First-principles data

Cu2CdSiSe2Te2 (C2) / HSE / formation energy: -0.41 eV per atom